Calculated properties

Q: What does MACE-MPA-0 (machine-learned potential) give for TiTaO4 (space group P-4m2, No. 115)?
A: The E_form is -2.9 eV atom⁻¹.

Task: estimate the PBE+U result for Mn2Bi3Sb3O14 (space group R-3m).
Answer: E_form -1.9 eV atom⁻¹